Compound & System & Theory & Remark & Result \\
\hline
a-InGaZnO$_{4}$ & O atom (neighbours Zn at 2.01 Å (which has 5 O), In at 2.08 Å (5 O), In at 2.16 Å (5 O), Ga at 2.16 Å (4 O); 2.57 Å from the defect) at an O vacancy holding one H (charge +1; as H on metal; the missing O was bonded to 1 In, 2 Ga and 1 Zn; nearest metals Ga at 1.9 Å, Zn at 2.1 Å, In at 2.3 Å, Ga at 2.5 Å and Ga at 2.9 Å) & r²SCAN & not checked against measurements; a learned potential made the glass; without the cell's charged background, about 0.2 eV higher per unit of positive charge; with the core hole its sign may differ & initial-state oxygen 1s core-electron binding energy minus its mean value in the film without defects 0.04 eV; O 1s binding energy shift in the initial-state approximation, relative to the same atom without the defect 0.67 eV \\
dried amorphous SiO2, with strained, exposed Si and 1.4 free OH per nm² & reaction AsH3 → AsH2* + H* (with the H going to the surface's O, opening one of the surface's Si-O bonds), 1.45 nm² cell, gas at 10 Pa & transition-state theory on rev-vdW-DF2//r2SCAN+rVV10 & this method missed its lab check on sticking probabilities; one patch of a glass that a learned potential made; the slab has a lower form & Arrhenius E$_{a}$ of the reaction from the adsorbed state at 250 °C 0.95 eV; log10(k/s⁻¹) from the adsorbed state at 250 °C 3.3; log10 k$_{r}$ (reverse reaction, k$_{r}$ in s⁻¹) at 250 °C -4.0; log10 of the reactive sticking coefficient at 250 °C -9.7 \\